Simulation summary

| formula | symmetry | case | functional | remark | electron effective mass [electron masses] | experiment |
|---|---|---|---|---|---|---|
| B<sub>3</sub>Al<sub>2</sub>As<sub>5</sub> | C2 | - | DFT-PBE | - | 0.36 | - |
| SnO2 | C2221 | - | DFT-PBEsol | - | 0.49 | SnO2 (P42/mnm): electron mass 0.3 m_e (density-of-states) |
| kutnohorite CaMnC<sub>2</sub>O<sub>6</sub> | - | - | DFT (r2SCAN) | - | 1.54 | - |
| Ba<sub>3</sub>ZrTi<sub>2</sub>O<sub>9</sub> | Pmm2 | pressurized to 8 GPa | RPBE | doubtful | 1.19 | - |
| HgCdC<sub>2</sub>O<sub>6</sub> | R-3 | (0001) in-plane biaxial strain of +4.5%, no out-of-plane cell relaxation | DFT-PBE | - | 0.53 | - |
| ordered AlP<sub>0.5</sub>As<sub>0.5</sub> | R3m | - | DFT-PBE | - | 0.32 | - |
| Sn<sub>3</sub>ZnO<sub>4</sub> | Cm | - | rev-vdW-DF2 | doubtful | 0.46 | - |
| ordered Mo<sub>0.25</sub>W<sub>0.75</sub>S<sub>2</sub> | Imm2 | -0.8% (001) biaxial strain | PBE+D3(BJ) | doubtful | 0.52 | - |